r²SCAN+rVV10 run on Ga2YS4 (space group R-3m, rhombohedral) finished: elastic shear modulus = 14 GPa, E = 37 GPa
r²SCAN+rVV10 run on Sc3GeS2 (space group Immm, orthorhombic) finished: elastic shear modulus = 67 GPa, E = 164 GPa
r2SCAN meta-GGA run on kesterite-type InZn2CuS4 finished: elastic shear modulus = 31 GPa, E = 83 GPa
r²SCAN+rVV10 run on CdIn2Se4 (space group I-42m) finished: elastic shear modulus = 16 GPa, E = 42 GPa